Q: What does r²SCAN+rVV10 give for GeSe$_{2}$F$_{5}$(20$\bar{1}$) surface in C2/m, monoclinic (F-terminated, with F and Se beneath)?
A: The outward displacement of the outermost F atoms relative to the slab centre is 0.00 Å.